Simulation summary

compound; case; functional; remark; solute segregation energy at the as-cleaved fracture surface, no redistribution to more stable sites, relative to a substitutional site in bulk Ru (negative means attraction to the surface) [eV]
Si at the [1-210](10-12) STGB in hcp Ru (tilt axis [1-210], boundary plane (10-12)); one solute per 0.69 nm² of boundary area; r²SCAN; not checked against measurements; -1.02